Simulation summary

crystal, case, functional, remark, result
α-cristobalite SiO2(101) with 4.9 single silanols per nm², "reaction O-Sn(NMe2)3* + OH → O-Sn(NMe2)2(NMeCH2)* + H2O (hydrogen abstraction by a radical; following O-H* + Sn(NMe2)4 → O-Sn(NMe2)3* + HNMe2; the grafted Sn is bonded to one O of the surface), 1.63 nm² cell", RPBE//r2SCAN+rVV10, not checked against measurements; the surface has already gained unpaired spins, E_ads before reaction (negative = bound) -1.46 eV
clean Si(001)-(2×1) modelled with a four-dimer supercell, "reaction AsH3(g) → AsH2* + H* (dissociative adsorption) at the two atoms of one dimer (bare Si and bare Si), surface supercell of 1.18 nm²", RPBE//r2SCAN+rVV10, not checked against measurements, E_ads before reaction (negative = bound) -0.42 eV; reaction energy relative to the separated reactants -1.88 eV